Computed values

r2SCAN+rVV10 gives a freestanding HfO2 membrane with (001) faces and 6 cation layers, derived from the monoclinic P21/c polymorph (1×2 surface cell, no adsorbates) (remark: not checked against measurements) a mean cation q_Bader (cation layer 1 from the surface, two-face average) of 2.58 e, a mean cation q_Bader (cation layer 2 from the surface, two-face average) of 2.65 e and a mean cation q_Bader (cation layer 3 from the surface, two-face average) of 2.65 e. LAK predicts that F on O's site in a stack of orthorhombic Hf0.5Zr0.5O2 between W(001) electrodes (2.2 Å from the electrode's outer plane at interface 2, at a site bonded to 1 W + 2 Zr, 7.5×10¹³ per cm²) (remark: one site in one model; includes a wider rearrangement of the stack; only its sign was checked against measurements) has a ΔΦB,n (> 0 when the effective work function increases) of 0.01 eV. transition-state theory on HSE06-D3(BJ)//r2SCAN+rVV10 gives the reaction O-H* + AlCl3 → O-AlCl2* + HCl at a full inhibitor layer of (dimethylamino)trimethylsilane (bound by SiMe3(NMe2) + H* → SiC3H9* + C2H7N; 0.7 per nm²) on methylated a-SiO2 representing SiOCH, with surface densities of 2.8 nm⁻² for Si-CH3 and 1.4 nm⁻² for OH (at a gas pressure of 10 Pa, in a 1.45 nm² simulation cell) (remark: not checked against measurements; from a constrained structure, not a true saddle; one patch of a glass that a learned potential made; the slab may have a lower form; with estimated vibrations) a log10 of the net turnover frequency in s⁻¹ at 150 °C, neglecting competing reactions of -8.1, a log10 of the net turnover frequency in s⁻¹ at 250 °C, neglecting competing reactions of -6.1 and a log10 of the net turnover frequency in s⁻¹ at 350 °C, neglecting competing reactions of -5.1. transition-state theory with Eckart tunneling on PW6B95-D3(BJ)//ωB97X-D3(BJ) predicts that the gas-phase reaction WCl5 + Si(OH)(CH3)(OSiH3)2 → W(OSi(CH3)(OSiH3)2)Cl4 + HCl (second reactant: a molecular model of a silanol beside a methyl; surface modeled: a low-k organosilicate) (remark: not checked against measurements; overstated, as the saddle lies below the reactants; strong spin-orbit coupling is left out) has a log10(k∞/cm³ molecule⁻¹ s⁻¹) at 100 °C of -13.7, a log10(k∞/cm³ molecule⁻¹ s⁻¹) at 200 °C of -14.3, a log10(k∞/cm³ molecule⁻¹ s⁻¹) at 300 °C of -14.7 and a log10(k∞/cm³ molecule⁻¹ s⁻¹) at 400 °C of -14.9. RPBE on rescaled rev-vdW-DF2 geometries predicts that Al in place of one Ni atom 0.7 Å below the Si-terminated NiSi2(111) surface (remark: the same calculation in rev-vdW-DF2 missed its lab check on pure metals; reference state: metastable, as a structure with a displaced host atom lies lower) has an E_seg (vs. equivalent site 3.8 Å deep, negative when this site is preferred) of -0.83 eV. RPBE//rev-vdW-DF2 predicts that OSiO* → SiO* + O* on Co/Si-terminated CoSi(100) has an intrinsic activation energy of the surface step, from the adsorbed reactant of 0.96 eV. r2SCAN on r2SCAN+rVV10 geometries gives a surface Si atom (bonded to 3 Co and Si, and to C of the adsorbate; level with the adsorbate-free surface's top heavy atom) beside intact adsorbed MgCp2 on bare CoSi2(111), ending in a Si-Co-Si trilayer (coverage 0.91 per nm²) (remark: partly dissociated, with a bond stretched by over 18%) an initial-state Bader charge of Si (no core hole) of 0.71 e and an atoms-in-molecules (AIM) charge on Si with the core vacancy present and its charge counted of -0.23 e. HSE06 (partly with r2SCAN force constants) + T-matrix and Boltzmann transport gives Ta on B's site in BN in F-43m (charge +2, no free-carrier scattering, 1e20 defects/cm³) (remark: the same calculation in r2SCAN missed its lab check on dopants that give free carriers; from a small supercell, whose images affect the defect strongly) a mean phonon-defect scattering rate τ⁻¹ at 3 THz from the mass perturbation VM alone of 8.3 ns⁻¹, a mean phonon-defect scattering rate τ⁻¹ at 4 THz from the mass perturbation VM alone of 66 ns⁻¹, a mean phonon-defect scattering rate τ⁻¹ at 6 THz from the mass perturbation VM alone of 710 ns⁻¹, a mean phonon-defect scattering rate τ⁻¹ at 8 THz from the mass perturbation VM alone of 120 ns⁻¹, a mean phonon-defect scattering rate τ⁻¹ at 12 THz from the mass perturbation VM alone of 57 ns⁻¹ and a mean phonon-defect scattering rate τ⁻¹ at 16 THz from the mass perturbation VM alone of 55 ns⁻¹. PBEsol on HSE06 geometries predicts that a Si dangling bond (backed by three Si) with added F (charge 0; 0.1 Å into the Si from the interface; nearest its centre are F at 0.8 Å, Si at 0.8 Å and Si at 2.7 Å) in a stack of SiO2 on Si(001) (model 3) (remark: atoms' shifts narrowly missed their lab check; one small model of the interface) has an initial-state contribution to the defect-induced Si 2p binding-energy shift of an atom 3.4 Å from the defect's center of -0.08 eV, an initial-state O 1s core-electron binding energy shift (ΔCEBE) induced by the defect on one atom lying 3.6 Å from its centre, the lower in value of 2 classes at that radius of -0.12 eV, a defect-induced chemical shift of the oxygen 1s binding energy (initial state, one atom, higher-valued of 2 environments at 3.6 Å from the defect centre) of -0.06 eV, an average initial-state O 1s BE shift due to the defect for 2 atoms 3.9 Å from its center of -0.03 eV, an initial-state contribution to the defect-induced Si 2p binding-energy shift of an atom 4.0 Å from the defect's center of -0.09 eV and an initial-state contribution to the defect-induced Si 2p binding-energy shift of an atom 4.1 Å from the defect's center of 0.03 eV. ωB97X-D3(BJ) predicts that gaseous MoF2⁺ (quartet, cation of: molybdenum difluoride) has a center-to-ligand Mo-F separation of 1.804 Å and an angle between two Mo–F bonds of 128 degrees. transition-state theory on r2SCAN+rVV10 with PBEsol's prefactor gives a Cu monomer on W(211) (remark: this method missed its lab check on barriers; the program warned about an electronic state; the slab's magnetism may be an artefact) a single-path hopping rate in the second most favourable direction at 25 °C of 0.00039 s⁻¹, a single-path hopping rate in the second most favourable direction at 100 °C of 0.59 s⁻¹, a single-path hopping rate in the second most favourable direction at 250 °C of 2500 s⁻¹ and a single-path hopping rate in the second most favourable direction at 400 °C of 250000 s⁻¹. hybrid DFT (HSE06) predicts that a substitutional As impurity at the W site (As_W) in tungsten(VI) oxide in P21/c (remark: this charge state isn't settled) has a closest arsenic–oxygen distance, charge state -2 of 1.70 Å and an off-centre displacement of the As atom at charge -2 of 0.07 Å. DFT (r2SCAN) predicts that polar o-Hf0.5Zr0.5O2 with 25% of the cations replaced by Ce (σ = 0, Hf12Zr12Ce8O64 SQS (one configuration), monodomain, direction 1 = longest axis, direction 3 = +P defined from the fluorite structure) (remark: not checked against measurements) has a C11 of 313 GPa, a C22 of 382 GPa, a C33 of 380 GPa, a C23 of 143 GPa, a C13 of 114 GPa and a C12 of 135 GPa. r2SCAN-D4//ωB97X-D3(BJ) predicts that the dissociative (e,2e) ionization of gas-phase GaBr3(CO) to CO⁺ and neutral GaBr3 (remark: not checked against measurements) has a thermochemical threshold Eth(0 K) of 14.14 eV. CCSD(T) with measured sublimation enthalpies gives the reaction MoO2F2(g) + 1/4 (CH3)3CNH2(g) → Mo(s) + CO2(g) + 1/4 NH3(g) + 2 HF(g) a ΔH(298 K) of reaction of 0.32 eV. r2SCAN+rVV10 gives the etch step Cl2(g) → Cl (held as an anion, near the surface but with no covalent bond to it) + Cl (on the site's own Si and its neighbour Ge), with the surface's Si-Ge (the named bond) parted (the first reaction of Cl2 near the Si-Ge dimer bond of (*Ge)(*GeCl)(*Si)SiCl) on Si0.5Ge0.5(100) (2×1) reconstruction with one Cl on each atom of the dimers (1.22 nm² supercell) (remark: not checked against measurements; one random arrangement of the alloy) an energy of adsorption before the reaction step (negative if bound) of -0.21 eV and an energy of the product relative to the separated reactants of -0.29 eV. ωB97X-V gives the gas-phase protolysis Ni(tmeda)Cl2 + HCOOH → Ni(tmeda)(HCOO)Cl + HCl (tmeda: tetramethylethylenediamine) a newly formed Ni–O bond distance in product 1 of 2.07 Å, a Mayer bond order of the new Ni-O bond in the first product of 0.80 and a Ni Hirshfeld charge (first product) of 0.31 e. r2SCAN ΔSCF on r2SCAN+rVV10 geometries predicts that a C atom (in C9H24HfN3; bonded to 3 H and N; one of 3 alike) of the adsorbed product of the step Si-H* + Hf(NEtMe)4 → Si-Hf(NEtMe)3* + HNEtMe on H/Si(100)-(2×1) (1 ML, one H per dimer atom) (coverage 0.85 × 10¹⁴ cm⁻²) (remark: not checked against measurements; the product may have lower forms) has a binding-energy offset of the C 1s photoemission line from that of C bonded to one N and 3 H in Hf(NMeEt)4 gas of -0.37 eV, an initial-state C 1s binding energy shift with respect to C bound to 3 H and N in gaseous TEMAH of 1.01 eV and a final-state term ΔE_final of the C 1s binding-energy shift from C with 3 H and one N as nearest neighbours in Hf(NEtMe)4 vapour of -1.38 eV. binary-encounter-Bethe (BEB) theory on Hartree-Fock orbitals with an ωB97M-V threshold predicts that gaseous SiH3(iPr) (name: isopropylsilane) (remark: not checked against measurements) has a total cross section for ionization by electron impact at 100 eV of 11.9 Å², a total cross section for ionization by electron impact at 200 eV of 9.18 Å², a total cross section for ionization by electron impact at 500 eV of 5.27 Å² and a total cross section for ionization by electron impact at 1000 eV of 3.16 Å². HSE06 on r2SCAN+rVV10 geometries predicts that m-ZrO2 (P21/c) (+3% biaxial strain relative to the polar phase's (001) plane, lowest-energy orientation for this phase) (remark: not checked against measurements) has a calculated Eg of 5.25 eV. ωB97M-V//PBE0-D3(BJ) predicts that the gas-phase reaction GaF(OH)2 → GaF(OH) + OH (remark: not checked against measurements) has a bond dissociation enthalpy at 298 K of 415.0 kJ mol⁻¹, a reaction Gibbs free energy at 298 K and 1 bar of 367 kJ mol⁻¹, a reaction Gibbs free energy at 500 K and 1 bar of 334 kJ mol⁻¹ and a reaction Gibbs free energy at 700 K and 1 bar of 302 kJ mol⁻¹. r2SCAN+rVV10 predicts that the reaction Li* + F* + CH4(g) → Li(CH3)* + HF(g) at a top Li atom (originally bonded to 5 F) on (100) facet of LiF (1.18 nm² supercell) (remark: not checked against measurements) has a reaction energy of the ligand's uptake of 3.65 eV. transition-state theory with Eckart tunneling on r2SCAN-D4//ωB97X-D3(BJ) predicts that the gas-phase reaction HfI4 + Si(OH)(OSiH3)3 → Hf(OSi(OSiH3)3)I3 + HI (second reactant: a molecular model of a lone silanol; surface modeled: silica) (remark: not checked against measurements; another of the model's groups binds in the highest saddle, which may lie too low; overstated, as the saddle lies below the reactants) has a log10(k∞/cm³ molecule⁻¹ s⁻¹) at 100 °C of -16.8, a log10(k∞/cm³ molecule⁻¹ s⁻¹) at 200 °C of -16.9, a log10(k∞/cm³ molecule⁻¹ s⁻¹) at 300 °C of -16.9 and a log10(k∞/cm³ molecule⁻¹ s⁻¹) at 400 °C of -16.9. r2SCAN+rVV10//rev-vdW-DF2 gives the reaction Al(C2H5)3* + NiCl2* → Al(C2H5)3Cl* + NiCl* on Al/Ni-terminated NiAl(110) (remark: this method puts whole depositions too far uphill) a reaction energy for separately adsorbed reactants and products of 0.43 eV. hybrid DFT (HSE06) gives a substitutional C impurity at the O site (C_O) in zincite (zinc(II) oxide) (remark: the host's gap may be too narrow) a (+3/+4) defect level above the top of the valence band of 0.76 eV, a (+3/+4) defect level below the bottom of the conduction band of 1.78 eV, a (0/+3) defect level above the top of the valence band of 1.42 eV, a (0/+3) defect level below the bottom of the conduction band of 1.13 eV, a (-1/0) defect level above the top of the valence band of 2.19 eV and a (-1/0) defect level below the bottom of the conduction band of 0.35 eV. hybrid DFT (HSE06) predicts that F on Se's site in free-standing monolayer MoSSe (Janus 2H) (remark: a charge is only barely stable) has a maximum stable charge state of 1 e and a smallest stable q (signed) of -1 e. DFT (r2SCAN) predicts that CuAl2-type AgIn2 (r²SCAN geometry) has a (ρ₀λ)_a, constant mean free path of 9.54 ×10⁻¹⁶ Ω m², a ρλ along the c axis at constant λ of 9.72 ×10⁻¹⁶ Ω m² and a ρ×λ figure of merit (constant mean free path, from the isotropic average of the conductivity tensor) of 9.60 ×10⁻¹⁶ Ω m². RPBE//rev-vdW-DF2 predicts that the reaction Ru(tmm)(CO)3* → Ru(tmm)(CO)2* + CO* on Ru(0001) (tmm: trimethylenemethane) (remark: the saddle is mainly another motion than the bond's breaking) has an intrinsic activation energy of the surface step, from the adsorbed reactant of 0.30 eV and a TS energy vs. gas-phase reactant of -0.78 eV. RPBE predicts that the Σ21 [11-2] symmetric tilt grain boundary with a (4-21) boundary plane in fcc silver (remark: the same calculation in r2SCAN missed its lab check) has a grain-boundary energy, γGB of 0.396 J m⁻². RPBE//rev-vdW-DF2 gives dissociation of adsorbed CH2NH2 into CHNH2* and H* on Al-terminated Al3Ti(110) an intrinsic activation energy of the surface step, from the adsorbed reactant of 1.29 eV. RPBE + Boltzmann transport gives B2 osmium monosilicide (remark: the same calculation in r2SCAN missed its lab check) an electron mean free path at 295 K, ρλ/ρph of 31.2 nm and a current-weighted electron MFP at 295 K of 35.8 nm. HSE06 ΔSCF on r2SCAN geometries gives an In atom (neighbours O at 2.01, 2.10, 2.14, 2.21, 2.39 and 2.51 Å; nearest metal Ga at 2.96 Å; 2.54 Å from the defect) at interstitial H (charge +1; as a hydroxyl; nearest metals Zn at 2.3 Å, In at 2.5 Å, Zn at 2.6 Å, In at 2.6 Å and In at 2.8 Å) in a-InGaZnO (In:Ga:Zn = 2:2:1) (remark: not checked against measurements; a learned potential made the glass; without the cell's charged background, about 0.2 eV higher per unit of positive charge) an indium 3d core-level binding energy minus its mean value in the film without defects of -0.21 eV.